Simulation summary

Sr$_{2}$Rh$_{3}$IrSn$_{4}$ (#115)
functional: r2SCAN meta-GGA
average atomic basin volume of strontium from Bader analysis: 18.7 Å3
average atomic basin volume of rhodium from Bader analysis: 23.8 Å3
average atomic basin volume of iridium from Bader analysis: 25.5 Å3
average atomic basin volume of tin from Bader analysis: 21.8 Å3

La$_{2}$MgS$_{3}$ (#164)
functional: r2SCAN meta-GGA
average atomic basin volume of lanthanum from Bader analysis: 22.4 Å3
average atomic basin volume of magnesium from Bader analysis: 6.1 Å3
average atomic basin volume of sulfur from Bader analysis: 29.1 Å3

Sc$_{12}$PdIn$_{3}$ (#123)
functional: r2SCAN meta-GGA
average atomic basin volume of scandium from Bader analysis: 16.5 Å3
average atomic basin volume of palladium from Bader analysis: 36.2 Å3
average atomic basin volume of indium from Bader analysis: 40.5 Å3

Sr$_{4}$CoRuO$_{8}$ (#65)
functional: r2SCAN+U
average atomic basin volume of strontium from Bader analysis: 16.5 Å3
average atomic basin volume of cobalt from Bader analysis: 7.3 Å3
average atomic basin volume of ruthenium from Bader analysis: 9.4 Å3
average atomic basin volume of oxygen from Bader analysis: 13.7 Å3

Ca8Ag2Al (C2/m)
functional: r2SCAN meta-GGA
average atomic basin volume of calcium from Bader analysis: 20.8 Å3
average atomic basin volume of silver from Bader analysis: 62.3 Å3
average atomic basin volume of aluminum from Bader analysis: 72.5 Å3

Hf$_{2}$NbMn$_{8}$Al (#156)
functional: r2SCAN meta-GGA
average atomic basin volume of hafnium from Bader analysis: 14.9 Å3
average atomic basin volume of niobium from Bader analysis: 17.0 Å3
average atomic basin volume of manganese from Bader analysis: 14.8 Å3
average atomic basin volume of aluminum from Bader analysis: 14.2 Å3

HfTi$_{3}$Sb$_{2}$ (#26)
functional: r2SCAN meta-GGA
average atomic basin volume of hafnium from Bader analysis: 17.4 Å3
average atomic basin volume of titanium from Bader analysis: 13.5 Å3
average atomic basin volume of antimony from Bader analysis: 29.5 Å3

MgCrB$_{4}$ (#119)
functional: r2SCAN meta-GGA
average atomic basin volume of magnesium from Bader analysis: 4.3 Å3
average atomic basin volume of chromium from Bader analysis: 8.8 Å3
average atomic basin volume of boron from Bader analysis: 9.1 Å3

K$_{3}$InCl$_{4}$ (#65)
functional: r2SCAN+rVV10
average atomic basin volume of potassium from Bader analysis: 21.3 Å3
average atomic basin volume of indium from Bader analysis: 31.4 Å3
average atomic basin volume of chlorine from Bader analysis: 37.6 Å3

C15 Laves phase BaPd$_{2}$
functional: r2SCAN meta-GGA
average atomic basin volume of barium from Bader analysis: 23.1 Å3
average atomic basin volume of palladium from Bader analysis: 20.6 Å3

Sc$_{2}$SnO (#62)
functional: r2SCAN meta-GGA
average atomic basin volume of scandium from Bader analysis: 12.5 Å3
average atomic basin volume of tin from Bader analysis: 40.3 Å3
average atomic basin volume of oxygen from Bader analysis: 12.5 Å3

Fr2KYBr6 (Fm-3m)
functional: r2SCAN+rVV10
average atomic basin volume of francium from Bader analysis: 48.5 Å3
average atomic basin volume of potassium from Bader analysis: 19.2 Å3
average atomic basin volume of yttrium from Bader analysis: 14.3 Å3
average atomic basin volume of bromine from Bader analysis: 43.8 Å3